DFT results

* HfTe2 (P63mc), at 6 GPa: LDA+SOC density of states within about 0.2 eV of the Fermi level 0.345 states/eV per atom
* InGaBSb3 (Cc): DFT-HSE06 theoretical smallest direct gap 1.011 eV, hole mass (harmonic mean over directions) 0.156 m_e
* AgAuCd2Ga2Te6 (P1): DFT-r2SCAN volume 32.0 Å³/atom
* L12 Pt3Ag (Pm-3m), +2.4% (001) biaxial strain: DFT-HSE06 (remark: doubtful) energy relative to the unstrained cell 8.005 meV/atom
* chalcopyrite AgAlS2: N12 formation energy -0.66 eV/atom
* RbKMgH4 (I4mm), at 5 GPa: PBEsol+D4 lowest optical phonon at the zone centre (negative if imaginary) 109.9 cm⁻¹, mean electronic relative permittivity 3.522, long-wavelength refractive index (mean over directions) 1.877, birefringence (extraordinary less ordinary index) -0.028
* Li2CdZnAs2 (R3m), in the Li2CdZnP2 lattice: DFT (LDA) theoretical band gap 0.71 eV
* ordered BeTe0.75Se0.25 (Amm2), +3% (010) biaxial strain: PET-MAD-S 1.6+D3(BJ) (machine-learned potential) volume 22.5 Å³/atom
* MgK2ZnH6 (Fm-3m): r²SCAN+D4 volume 11.7 Å³/atom
* Ti3Ni2Ga (P4/mmm): vdW-DF-cx (remark: doubtful: it includes the strain energy of another functional's geometry) formation energy -0.42 eV/atom
* LuSbI6 (C2): HSE06+D3(BJ) formation energy -1.30 eV/atom
* Cd2BiSbO6 (R-3): HISS theoretical band gap 3.46 eV